First-principles data

1. cyclo[C(CH2CH2)CHCHCHCH] adsorbed on Mo(110): rev-vdW-DF2 total net Bader charge summed over the adsorbate atoms -1.38 e, ΔWF on adsorption, 1.12 nm² per adsorbate -0.81 eV, highest-frequency harmonic mode of the adsorbate 3051 1/cm
2. IrO(EtCp) adsorbed on Ir(111): rev-vdW-DF2 total net Bader charge summed over the adsorbate atoms -0.14 e, ΔWF on adsorption, 1.03 nm² per adsorbate -0.75 eV, highest-frequency harmonic mode of the adsorbate 3076 1/cm
3. HCOOH(ad) on a Ru(0001) slab preloaded with 1.9 C5H4Et groups per nm², surface cell area 1.59 nm²: rev-vdW-DF2 total net Bader charge summed over the adsorbate atoms -0.15 e, work function shift upon adsorption -0.23 eV, highest-frequency harmonic mode of the adsorbate 2959 1/cm
4. cyclo[CH2CHCHCHCHCH] adsorbed on Al-terminated γ-TiAl(110): rev-vdW-DF2 total net Bader charge summed over the adsorbate atoms -0.74 e, ΔWF on adsorption, 1.37 nm² per adsorbate -0.25 eV, highest-frequency harmonic mode of the adsorbate 3100 1/cm
5. CHC(C)OH on the (111) surface of copper: rev-vdW-DF2 total net Bader charge summed over the adsorbate atoms -0.90 e, ΔWF on adsorption, 0.9 nm² per adsorbate -0.22 eV, highest-frequency harmonic mode of the adsorbate 3587 1/cm
6. COS/Rh(111), clean surface, adsorbed as the whole molecule, 1.01 per square nanometre: r2SCAN+rVV10 (remark: at best metastable, as a reacted form is lower in r2SCAN+rVV10) q_ads (Bader, net) 0.03 e, Δφ upon adsorption -0.37 eV
7. Ru(CO)3/RuAl(100) (Al-terminated): rev-vdW-DF2 total net Bader charge summed over the adsorbate atoms -1.82 e, ΔWF on adsorption, 1.07 nm² per adsorbate 1.36 eV, highest-frequency harmonic mode of the adsorbate 1935 1/cm
8. Zr(NMe2)4 adsorbed on TiN(111), with a full layer of O in the places of the next N, adsorbed as the whole molecule, 0.68 per square nanometre: r2SCAN+rVV10 (remark: partly dissociated, with a bond stretched by over 18%; an idealized termination; at best metastable, as a reacted form is lower in r2SCAN+rVV10; a bond of the surface opens) q_ads (Bader, net) 0.54 e, Δφ upon adsorption -2.39 eV
9. CoCp(CO)2 adsorbed on α-quartz SiO2(0001) with 9.7 geminal silanols per nm², adsorbed as the whole molecule, 0.70 per square nanometre: r2SCAN+rVV10 q_ads (Bader, net) 0.01 e, vacuum level shift upon adsorption -0.38 eV
10. Ti(N(CH3)2) adsorbed on Si-terminated C49-TiSi2(021) (axes a < c < b): rev-vdW-DF2 total net Bader charge summed over the adsorbate atoms 0.89 e, ΔWF on adsorption, 1.36 nm² per adsorbate -0.56 eV, highest-frequency harmonic mode of the adsorbate 2984 1/cm
11. adsorbed Si2 on Al/Ni-terminated NiAl(110): rev-vdW-DF2 total net Bader charge summed over the adsorbate atoms -0.50 e, ΔWF on adsorption, 0.94 nm² per adsorbate 0.15 eV, highest-frequency harmonic mode of the adsorbate 293 1/cm
12. CH* on Al/Sc-terminated Al3Sc(111) precovered with 13.8 N*/nm², surface cell area 1.16 nm²: rev-vdW-DF2 (remark: the surface itself rearranges; the layer rearranges into a higher form than its reference, and a lower one may exist; an adsorbed state may be short-lived; the layer has a lower arrangement that the search missed; the layer is metastable) total net Bader charge summed over the adsorbate atoms -2.05 e, work function shift upon adsorption -0.15 eV, highest-frequency harmonic mode of the adsorbate 2976 1/cm